Relaxed structures from a DFT study of these cases:
- HfCl4 adsorbed on a full inhibitor layer of dichlorodimethylsilane (bound by SiMe2Cl2 → SiC2H5Cl2* + ½ H2; 2.5 per nm²) on bare Ru(0001)
- the reaction HfCl4 → HfCl3* + Cl* at a full inhibitor layer of dichlorodimethylsilane (bound by SiMe2Cl2 → SiC2H5Cl2* + ½ H2; 2.5 per nm²) on bare Ru(0001)
- the reaction [CH3Cl2Si]* + HfCl4 → Cl* + [CH3Cl2Si]HfCl3* at a full inhibitor layer of dichlorodimethylsilane (bound by SiMe2Cl2 → SiC2H5Cl2* + ½ H2; 2.5 per nm²) on bare Ru(0001)
- the reaction HfCl4 → HfCl3* + Cl* at a full inhibitor layer of dichlorodimethylsilane (bound by SiMe2Cl2 → SiC2H5Cl2* + ½ H2; 2.5 per nm²), less one molecule per cell, on bare Ru(0001)

They can include metastable forms and reference structures, such as a clean host or a free molecule. Learned potentials proposed many of the starting structures, and made any amorphous part.

A slab (C6Cl10H15HfRu100Si3), relaxed in r2SCAN+rVV10 with the first 50 atoms held:
135
Lattice="13.485 0 0 -6.7425 11.6784 0 0 0 25" pbc="T T F"
Ru 0 1.557 6
Ru 2.697 1.557 6
Ru 5.394 1.557 6
Ru 8.091 1.557 6
Ru 10.788 1.557 6
Ru -1.349 3.893 6
Ru 1.348 3.893 6
Ru 4.045 3.893 6
Ru 6.742 3.893 6
Ru 9.439 3.893 6
Ru -2.697 6.229 6
Ru 0 6.229 6
Ru 2.697 6.229 6
Ru 5.394 6.229 6
Ru 8.091 6.229 6
Ru -4.046 8.564 6
Ru -1.349 8.564 6
Ru 1.348 8.564 6
Ru 4.045 8.564 6
Ru 6.742 8.564 6
Ru -5.394 10.9 6
Ru -2.697 10.9 6
Ru 0 10.9 6
Ru 2.697 10.9 6
Ru 5.394 10.9 6
Ru 1.348 0.779 8.126
Ru 4.045 0.779 8.126
Ru 6.742 0.779 8.126
Ru 9.439 0.779 8.126
Ru 12.136 0.779 8.126
Ru 0 3.114 8.126
Ru 2.697 3.114 8.126
Ru 5.394 3.114 8.126
Ru 8.091 3.114 8.126
Ru 10.788 3.114 8.126
Ru -1.349 5.45 8.126
Ru 1.348 5.45 8.126
Ru 4.045 5.45 8.126
Ru 6.742 5.45 8.126
Ru 9.439 5.45 8.126
Ru -2.697 7.786 8.126
Ru 0 7.786 8.126
Ru 2.697 7.786 8.126
Ru 5.394 7.786 8.126
Ru 8.091 7.786 8.126
Ru -4.046 10.121 8.126
Ru -1.349 10.121 8.126
Ru 1.348 10.121 8.126
Ru 4.045 10.121 8.126
Ru 6.742 10.121 8.126
Ru 8.098 1.548 10.214
Ru 2.696 1.571 10.203
Ru -1.346 3.91 10.205
Ru 1.347 3.884 10.238
Ru 4.026 3.896 10.221
Ru 6.753 3.9 10.213
Ru 5.388 6.232 10.233
Ru -4.058 8.557 10.232
Ru 4.025 8.563 10.248
Ru 6.743 8.563 10.199
Ru 5.397 1.538 10.272
Ru -0.003 1.556 10.261
Ru 10.768 1.564 10.268
Ru 9.456 3.901 10.255
Ru -2.689 6.216 10.268
Ru 0.005 6.234 10.282
Ru 2.683 6.239 10.26
Ru 8.1 6.214 10.255
Ru -1.341 8.567 10.255
Ru 1.334 8.571 10.288
Ru -5.417 10.909 10.28
Ru -2.689 10.908 10.264
Ru -0.013 10.895 10.275
Ru 2.681 10.9 10.258
Ru 5.417 10.896 10.278
Ru 4.04 0.802 12.337
Ru 9.46 0.779 12.279
Ru 12.111 0.761 12.34
Ru -0.022 3.128 12.269
Ru 2.695 3.085 12.306
Ru 8.055 3.083 12.325
Ru 5.385 3.153 12.255
Ru -1.344 5.425 12.296
Ru 1.382 5.403 12.32
Ru 4.056 5.431 12.26
Ru 6.716 5.425 12.263
Ru -2.718 7.797 12.263
Ru 0.006 7.76 12.344
Ru 2.735 7.776 12.341
Ru 5.396 7.805 12.252
Ru 8.06 7.784 12.263
Ru -4.042 10.088 12.277
Ru 4.035 10.124 12.268
Ru 1.347 0.823 12.438
Ru 6.774 0.889 12.429
Ru 10.831 3.086 12.367
Ru 9.417 5.507 12.364
Ru 1.399 10.132 12.365
Ru -1.409 10.086 12.45
Ru 6.726 10.085 12.476
C 2.658 1.678 13.79
H 3.589 0.979 14.085
C 7.556 2.026 14.083
Si -0.311 11.198 14.212
Cl 5.39 4.699 14.267
Cl 6.714 8.38 14.257
Cl -2.895 9.226 14.26
Si -6.354 11.553 14.278
Cl -1.484 3.954 14.394
C 3.176 7.702 14.46
Hf 9.39 3.467 14.556
H 8.3 1.443 14.678
H 4.003 7.009 14.665
H 2.446 2.051 14.798
H 6.813 2.412 14.796
H 3.48 8.678 14.845
Cl 1.687 4.988 14.864
Cl 9.166 5.842 14.859
Cl -0.134 7.648 14.889
Cl 1.699 10.487 14.888
Cl 11.913 0.584 14.961
Si 1.802 7.017 15.421
H -4.602 10.767 15.831
H 4.726 0.174 15.887
C -5.604 11.183 15.946
C -1.007 11.442 15.93
H 1.197 0.43 16.526
H 6.381 0.446 16.489
H -1.038 10.487 16.458
H 7.26 10.476 16.498
Cl 9.61 2.603 16.778
C 1.827 7.083 17.269
H 2.75 6.634 17.642
H 1.799 8.125 17.595
H 0.977 6.557 17.705
